Calculated properties

When 6-manganese tetraphosphide is calculated with r2SCAN+SOC, the spin splitting of the valence band is 0.00 meV, the α (VB spin splitting) is 0.00 eV Å, the spin-splitting energy ΔE (CB) is 0.00 meV and the spin-splitting coefficient α for conduction electrons is 0.00 eV Å.
We ran hybrid DFT (HSE06) on Cs2PrSmS4 [P2/m] (remark: 4f levels left out) and found that its computed electronic band gap is 3.0 eV.
When Ge2LaY [Pmc2_1] is calculated with DFT (r2SCAN), the La 5d orbital occupancy per atom is 2.3, the centre of gravity of the occupied La 5d states with respect to the Fermi energy is -2.08 eV, the La 4f orbital occupancy per atom is 0.1, the centre of gravity of the occupied La 4f states with respect to the Fermi energy is -1.71 eV, the Y 4d orbital occupancy per atom is 2.0 and the centre of gravity of the occupied Y 4d states with respect to the Fermi energy is -1.87 eV.
We ran r2SCAN+rVV10 on C13H14ClN3O3 [P-1] and found that its C 2p orbital occupancy per atom is 2.7, its VBM-referenced center of mass of the occupied C 2p partial DOS is -4.98 eV, its H 1s orbital occupancy per atom is 0.6, its VBM-referenced center of mass of the occupied H 1s partial DOS is -6.24 eV, its O 2p orbital occupancy per atom is 4.9 and its VBM-referenced center of mass of the occupied O 2p partial DOS is -3.59 eV.